Computed values

Ag substituting for Mg in SrMg2AuGa [I4mm] (1 in 10) was studied in TM, where its density of states within about 0.4 eV of the Fermi energy equals 0.558 states/eV per atom.

A neutral La interstitial in SrLa3Al8 [Cm] (36-atom cell) was studied in AM05, where its density of states within about 0.4 eV of the Fermi energy equals 0.555 states/eV per atom.

Within BEEF-vdW, a neutral Au self-interstitial (Au_i) in Al2Au4Sr3 [No. 12] (27-atom supercell) is found to have a density of states within about 0.4 eV of the Fermi energy of 0.507 states/eV per atom.

Zn incorporated on the Nb sublattice (Zn_Nb) (site 1 of 3) in 4Ha-NbSe2 (25% Zn doping) was studied in LDA, where its density of states within about 0.4 eV of the Fermi energy equals 0.628 states/eV per atom.